DFT results

| formula | theory | remark | thermochemical reaction threshold ΔE(0 K) [eV] |
|---|---|---|---|
| the gas-phase dissociative electron attachment e⁻ + TeMe(SMe) → Te(SMe)⁻ + CH3 | CCSD(T)//ωB97X-D3(BJ) | not checked against measurements | 0.17 |
| gas-phase ion-pair formation e⁻ + BMe2(PH3) → BMe2⁻ + PH3⁺ + e⁻ | B2GP-PLYP-D3(BJ)//ωB97X-D3(BJ) | not checked against measurements | 10.62 |